With rVV10, we obtain for a neutral S-on-Se antisite (site 2 of 3) in TaW3S2Se6 (P-6m2) (48-atom cell, from the pure elements) a ΔEf of -0.62 eV.
Calculations on a neutral Au-on-Ga antisite (site 1 of 2) in V12AuGa3 (Pmmm) (32-atom cell, from the pure elements) with r2SCAN yield a ΔEf of 0.35 eV.
Calculations on a neutral interstitial H atom in intermetallic HfPdSn (P6₃mc) (relative to the pure elements, supercell of 36 atoms) with PET-OMat-S (machine-learned potential) yield a ΔEf of 0.70 eV.
With LDA, we obtain for a neutral interstitial O atom in magnesium cadmium zinc selenide (Mg₂CdZnSe₄) (P3m1) (relative to the pure elements, supercell of 32 atoms) (remark: doubtful: it includes the strain energy of another functional's geometry) a ΔEf of -0.96 eV.
With LDA, we obtain for a neutral Se monovacancy in Pb₄S₃Se (P2/m) (relative to the pure elements, supercell of 32 atoms) (remark: doubtful: it includes the strain energy of another functional's geometry) a ΔEf of 2.38 eV.
Calculations on a neutral Ge-on-Cd antisite in Cu2CdGeSe4 (Pc) (32-atom cell, from the pure elements) with r2SCAN yield a ΔEf of 1.86 eV.
With optB86b-vdW, we obtain for a neutral Pd monovacancy in intermetallic CaMg₁₁Pd (C2/m) (relative to the pure elements, supercell of 52 atoms) (remark: doubtful: it includes the strain energy of another functional's geometry) a ΔEf of 2.26 eV.
With r2SCAN, we obtain for a neutral interstitial H atom in alpha-NiK₃O₂ (relative to the pure elements, supercell of 24 atoms) a ΔEf of 0.20 eV.
With optB86b-vdW, we obtain for a neutral Si monovacancy (site 6 of 6) in SiSn (Pmm2) (supercell of 24 atoms, under silicon-rich conditions) (remark: doubtful: it includes the strain energy of another functional's geometry) a ΔEf of 2.63 eV.
Calculations on a neutral Ir monovacancy in intermetallic Sr₂CaLaIr (P4/mmm) (relative to the pure elements, supercell of 30 atoms) with PBEsol yield a ΔEf of 0.86 eV.
Calculations on a neutral O interstitial in Ba2TiRuO6 (P4/mmm) (30-atom cell, from the pure elements) with r2SCAN+D3(BJ)-ATM yield a ΔEf of 2.22 eV.
Calculations on a neutral Ga monovacancy in yttrium gallium aluminum nitride (YGa₂AlN₄) (Pmm2) (relative to the pure elements, supercell of 32 atoms) with LDA (remark: doubtful: it includes the strain energy of another functional's geometry) yield a ΔEf of 7.22 eV.
With r2SCAN+SOC, we obtain for a neutral N monovacancy (site 4 of 5) in Nb₄Hf₂CN₅ (P3m1) (relative to the pure elements, supercell of 48 atoms) (remark: doubtful: it includes the strain energy of another functional's geometry) a ΔEf of 3.16 eV.
With r2SCAN+rVV10, we obtain for a neutral Li monovacancy in lithium palladium bromide (Li₂PdBr₆) (P3̄1m) (relative to the pure elements, supercell of 27 atoms) a ΔEf of 4.44 eV.
With r2SCAN+SOC, we obtain for a neutral In monovacancy (next to 2 As and 2 P) in In₅P₂AsSb₂ (Cm) (relative to the pure elements, supercell of 30 atoms) (remark: doubtful: it includes the strain energy of another functional's geometry) a ΔEf of 3.93 eV.
Calculations on a neutral H interstitial in WC-type ZrSe (P-6m2) (54-atom cell, Se-rich) with LDA (remark: doubtful: it includes the strain energy of another functional's geometry) yield a ΔEf of -0.70 eV.